DFT results

When the monoclinic Ta2NbGe3Si3 (001) surface (space group C2) (6.7 Å slab) is calculated with DFT-PBE, the surface energy is 2.05 J/m².
We ran SevenNet-l3i5 (machine-learned potential) on NaAgN2O4 (space group Cm) and found that its shear modulus (Hill average) is 7.03 GPa, its Young's modulus (Hill average) is 18.63 GPa and its Poisson's ratio (Hill average) is 0.325.
We ran DFT-PBEsol on a neutral Sn vacancy (VSn) in cubic Ti3Sn (space group Pm-3m) (tin-rich, 32 atoms/cell) and found that its formation energy is 3.59 eV.
When a neutral Co vacancy (site 4 of 5) in Co5Pd (space group Cm) (36-atom cell) is calculated with WC, the density of states within about 0.4 eV of the Fermi level is 0.972 states/eV per atom, the spin polarisation near the Fermi level is -65.39 %, the net spin moment of the cell is 51.38 μB and the largest spin moment on one atom is 1.771 μB.
We ran DFT-PBEsol on a substitutional Pb impurity at the Al site (PbAl) in cubic Nb6AlSb (space group Pm-3) (doped with 25% lead) (remark: doubtful) and found that its density of states within about 0.4 eV of the Fermi level is 0.979 states/eV per atom.
We ran DFT-PBE on a substitutional Co impurity at the Fe site (CoFe) in rhombohedral BiFeO3 (1 out of 6) and found that its net spin moment of the cell is 1 μB and its largest spin moment on one atom is 3.696 μB.
When a neutral Te-on-Se antisite in a sheet of Ga4TeSeS2 (32-atom cell) is calculated with DFT-HSE06, the theoretical widest gap near the Fermi level is 2.274 eV and the theoretical gap between filled and empty levels is 2.274 eV.
When a neutral Te vacancy (VTe) in a sheet of ordered AlTe0.5Se0.5 (36-atom supercell) is calculated with DFT-PBEsol (remark: doubtful), the electron affinity is 4.23 eV.
We ran PET-OMAD-S (machine-learned potential) on the monoclinic La4N3H3 (100) surface (space group P2/m) (18.0 Å slab) and found that its surface energy is 0.52 J/m².
We ran DFT (LDA) on a 2D sheet of monoclinic HfPtSSe3 (space group Pm) (1 monolayer) and found that its theoretical band gap is 0.54 eV.
When the cubic ZrPtGe (110) surface (space group F-43m) (4.3 Å slab) is calculated with DFT-PBEsol (remark: doubtful: the gap is so narrow that the bands may be crossed or inverted), the theoretical smallest direct gap is 0.304 eV.
We ran DFT-PBEsol on the hexagonal WPb2 (0001) surface (space group P6_222) (10.1 Å slab) and found that its mean distance to the nearest neighbour is 2.833 Å, its distance between the film's outermost nuclei is 8.061 Å and its shortest distance between two atoms is 2.703 Å.
We ran DFT-PBEsol on the tetragonal CoCu2 (100) surface (space group I4/mmm) (4.9 Å slab) and found that its work function is 4.51 eV.
We ran PBE0@PBE on trigonal ordered SbCl1.5I1.5 (space group P31m) and found that its theoretical smallest direct gap is 3.612 eV.
We ran DFT-PBEsol on the rhombohedral Al2NP (11-20) surface (space group R3m) (5.2 Å slab) and found that its ionization energy is 5.22 eV.
We ran MACE-MPA-0 (machine-learned potential) on hexagonal ordered Al3Si0.5Ge0.5 (space group P-6m2) and found that its formation energy is 0.11 eV per atom.
When the trigonal Zn3SSeTe (11-20) surface (space group P3m1) (8.1 Å slab) is calculated with DFT-PBEsol, the ionization energy is 5.52 eV.
We ran DFT-r2SCAN on a neutral Ge vacancy (VGe) (site 1 of 2) in monoclinic ordered Ge0.2Si0.8 (space group Cm) (30-atom supercell) and found that its theoretical gap between filled and empty levels is 0.000 eV.
When the neutral Cu interstitial (Cu_i) in rhombohedral Ga2NAs (space group R3m) (28-atom supercell) is calculated with DFT-PBE, the largest shift of a host atom is 0.620 Å.
When a (100) slab of rutile (TiO2) (4.6 Å slab) is calculated with DFT-r2SCAN, the surface energy is 0.91 J/m². In experiments on TiO2 (rutile, P42/mnm), the mean surface energy is 2.2 J/m² (calorimetry).
When monoclinic Al4As2PSb (space group Cm) is calculated with WC, the hole mass (harmonic mean over directions) is 0.230 m_e.
We ran DFT (LDA) on the wurtzite MgTe (11-20) surface (4.6 Å slab) and found that its ionization energy is 6.21 eV.
We ran DFT-r2SCAN on a substitutional Ag impurity at the Fe site (AgFe) in cubic TiFe (space group Pm-3m) (1 out of 16) (remark: doubtful: it includes the strain energy of another functional's geometry) and found that its substitution energy is 2.06 eV.
When hexagonal LaCu2 (space group P6/mmm) is calculated with DFT-PBEsol, the formation energy is -0.17 eV per atom.
We ran r2SCAN+D3(BJ) on a neutral Sb vacancy (VSb) in triclinic Ga6P3Sb2As (space group P1) (48-atom cell, μ_i = μ_i(pure element)) (remark: doubtful: it includes the strain energy of another functional's geometry) and found that its formation energy is 2.79 eV.
We ran Tersoff (force field) on SiGe (space group P21) and found that its energy of mixing from Ge and Si in the P43212 structure is 25.24 meV/atom.
We ran DFT (LDA) on a substitutional C impurity at the N site (CN) (next to 3 In and 3 Sc) in rhombohedral ordered Sc0.75In0.25N (space group R-3m) (1 out of 16) (remark: doubtful) and found that its net spin moment of the cell is 0.000 μB and its largest spin moment on one atom is 0.000 μB.
We ran DFT-PBEsol on the beta-Ge3N4 (0001) surface (4.6 Å slab) and found that its mean distance to the nearest neighbour is 1.789 Å, its distance between the film's outermost nuclei is 3.846 Å and its shortest distance between two atoms is 1.731 Å.
We ran PET-MAD-S 1.6 (machine-learned potential) on tetragonal ordered In0.25Ga0.75Te (space group I-42m) and found that its highest zone-centre vibration of the computed cell is 212.3 cm⁻¹.
When a 2D sheet of 2H beta-GaSe (2-layer-thick film) is calculated with PBE+D3(BJ), the ionization energy is 5.47 eV. In experiments on GaSe (phase not stated), the ionisation energy is 5.4 eV.
We ran PET-MAD-S 1.6 (machine-learned potential) on the monoclinic PtPdGeSi (010) surface (space group P2_1/m) (7.2 Å slab) and found that its surface energy is 1.34 J/m².
When the (10-11) surface of ilmenite-type MgGeO3 (space group R-3) (8.2 Å film) is calculated with DFT-PBEsol, the electron affinity is 3.57 eV.